Simulation summary

MgGePAs (R3m, #160) / PBE+D3 / mean density of states in a window of roughly ±0.2 eV centred on EF: 0.333 states/eV per atom / average Fermi velocity: 3.314 10⁵ m/s
palladium, (111) slab, around 11 angstroms thick, outermost palladium swapped out for nickel / DFT-PBEsol / mean density of states in a window of roughly ±0.2 eV centred on EF: 1.892 states/eV per atom / spin polarisation of the electronic states near the Fermi level: -71.32 % / highest spin moment of any atom: 0.894 μ_B
Pt3Cu (Pmmm) / DFT-PBE / mean density of states in a window of roughly ±0.2 eV centred on EF: 1.389 states/eV per atom
CuAl2 (Cmmm), (010) surface, 5.8 Å film / DFT-PBEsol / mean density of states in a window of roughly ±0.2 eV centred on EF: 0.363 states/eV per atom